First-principles data

Crystal & Space group & Theory & Nearest neighbours (V–Mn) [Å] & Nearest neighbours (V–Co) [Å] & Nearest neighbours (Ti–Co) [Å] \\
\hline
TiVMnCo intermetallic & P4mm & r2SCAN & 2.46 & 2.53 & 2.56 \\